ε-FeSi-type NiSi | PW91 | theoretical band gap: 0.00 eV [measured: NiSi (Pnma): band gap 0 eV (metallic, no gap)]